| crystal | system | theory | remark | result |
|---|---|---|---|---|
| amorphous Ga-Zn-O with Ga:Zn = 5:1 | Ga atom (neighbours O at 1.82, 1.85, 1.87 and 1.87 Å; nearest metal Ga at 2.79 Å; 4.12 Å from the defect) at an O vacancy (charge +1; the missing O was bonded to 3 Ga; nearest metals Ga at 1.6 Å, Ga at 2.3 Å, Ga at 2.5 Å, Ga at 2.9 Å and Ga at 3.3 Å) | LAK on r2SCAN geometries | a learned potential made the glass; it may ionize in a larger cell; this form is never the stable one in HSE06 | l = 0 component of the spin population in the atom's PAW augmentation sphere 0.007 electrons; p spin population ρp inside the atom's PAW sphere 0.005 electrons; d-projected spin population within the atomic PAW sphere 0.001 electrons |
| loss of Cl⁻ from gaseous RhCl(PF3)2⁻ to give Rh(PF3)2 | - | ωB97M-V//ωB97X-D3(BJ) | not checked against measurements | dissociation energy (T = 0 K) 2.66 eV |
| amorphous SiO2 with 4.1 OH/nm² | band of the rock of CH3 bonded to N (the 3rd highest in wavenumber of 4 such; one mode per cell) at the reacting site after the step O-H* + O-Hf(C5H5)(NMe2)2* → (O)2Hf(C5H5)(NMe2)* + HNMe2 (earlier: HfCp(NMe2)3 binds at O-H and loses NMe2 as HNMe2), cell area 1.5 nm² | PBEsol | such values missed their lab check in r2SCAN+rVV10; one small patch, and a learned potential made the glass; the product may have lower forms | ν̃_harm 1060 cm^-1 |
| reaction N2H4* → 2 NH2* on Ru(0001) precovered with 1.9 (EtCp) per nm² | surface cell area 1.59 nm² | harmonic transition-state theory on r2SCAN+rVV10//rev-vdW-DF2 | the same calculation in rev-vdW-DF2 missed its lab check on clean surfaces' barriers; any barrier to entering the layer is left out | log10 γ (reaction probability per gas-phase collision with the surface, no blocking by the layer, 300 °C) 0.0 |
| amorphous Si3N4, surface groups: 4.3 NH2/nm² + 4.3 NH/nm² | Mo(CO)6 adsorbed on a full inhibitor layer of benzenethiol (bound by PhSH + NH2* → C6H5S* + NH3; 3.4 per nm²), less one molecule per cell,, 1.16 nm² supercell | rev-vdW-DF2//r2SCAN+rVV10 | not checked against measurements; one patch of a glass that a learned potential made; the slab has a lower form | E_ads of the molecule (negative = bound) -0.40 eV |
| bare W(110) | ordered monolayer of the carboxylic acid C13H10O2 (R-COOH → RCOO* + ½ H2, R = biphenyl-4-yl), 4.72 molecules per nm², 2 per cell | optB88-vdW on rev-vdW-DF2 geometries | this kind of calculation missed its lab check; such changes were mostly too negative; noisy by about 0.05 eV | work function change upon coating -2.11 eV |
| bare monoclinic HfO2(-111) | ordered monolayer of the thiol C6H5F9S (R-SH → RS* + H*, R = 1H,1H,2H,2H-perfluorohexyl, H* on a surface anion), 2.29 molecules per nm², 1 per cell | rev-vdW-DF2 | this kind of calculation missed its lab check | molecular layer thickness, taken as the vertical distance from the uncoated surface's top atom to the layer's top atom, H not counted 6.5 Å |
| amorphous InGaZnO4 quenched at 3 K/ps | Zn atom (neighbours O at 1.97, 2.05, 2.14 and 2.32 Å; H at 1.65 Å; nearest metal Zn at 2.70 Å; 1.65 Å from the defect) at interstitial H (charge -1; as H on metal; nearest metals Zn at 1.6 Å, Zn at 1.8 Å, Ga at 3.0 Å, Zn at 3.4 Å and Zn at 3.4 Å) | r2SCAN | not checked against measurements; a learned potential made the glass; usually not the lowest form at this charge; includes a lasting rearrangement of the glass; without the cell's charged background, about 0.2 eV higher per unit of positive charge; with the core hole its sign may differ | Zn 1s binding energy shift in the initial-state approximation, relative to the Zn mean in the pristine film 0.40 eV; Zn 1s binding energy shift without final-state effects, relative to the same atom in the absence of the defect 0.31 eV |